Calculated properties

Crystal	Symmetry	System	Functional	Mean phonon thermal conductivity at 600 K calculated with the r2SCAN functional [W m⁻¹ K⁻¹]	Lattice thermal conductivity along the least conductive direction at 600 K (BTE, r2SCAN) [W m⁻¹ K⁻¹]	Ratio of κL in the most conductive direction to that in the least conductive at 600 K (Boltzmann transport, r²SCAN)	Average relative linewidth ⟨Γ/ω⟩ at 600 K from the r2SCAN phonon Boltzmann equation [%]	r2SCAN BTE coherent share of κ_lat at 600 K [%]
coesite (silicon dioxide)	-	temperature: 600	Boltzmann equation in r²SCAN	4.2	3.42	1.46	2.80	23.00
titanite-type CaSi2O5	C2/c	temperature: 600	Boltzmann equation in r²SCAN	5.7	5.04	1.34	2.90	17.00
AcVO4	P21/c, No. 14	temperature: 600	Boltzmann equation in r²SCAN	1.45	1.31	1.27	5.50	30.00
calcio-olivine (C2S)	-	temperature: 600	Boltzmann equation in r²SCAN	3.8	2.83	1.63	3.20	16.00
strontium aluminate (SrAl2O4)	P21, No. 4	temperature: 600	Boltzmann equation in r²SCAN	1.86	1.71	1.14	4.70	45.00